Al₄Y₃Ge₂ (space group P31m), Sb substituting for Ge, site fraction 1/6 by vdW-DF2 → N(E) within ~0.4 eV of EF 0.441 states/eV per atom
Ga₇CuBa₂ (space group C222) by HSE06 → N(E) within ~0.4 eV of EF 0.295 states/eV per atom
AlCoMoTi (space group F-43m), Mn substituting for Mo, site fraction 1/8 by PBEsol → N(E) within ~0.4 eV of EF 1.181 states/eV per atom, spin polarization near the Fermi level -1.44 %, total spin magnetic moment of the cell 22.25 μ_B, maximum local spin moment 2.869 μ_B
Heusler-type trimanganese silicide, Zn substituting for Si, site fraction 1/8 by r2SCAN+rVV10 (remark: doubtful: the cells may be in different spin or electronic states, so their differences needn't come from the stated change) → N(E) within ~0.4 eV of EF 0.670 states/eV per atom, spin polarization near the Fermi level 31.08 %, total spin magnetic moment of the cell 54.76 μ_B, maximum local spin moment 3.157 μ_B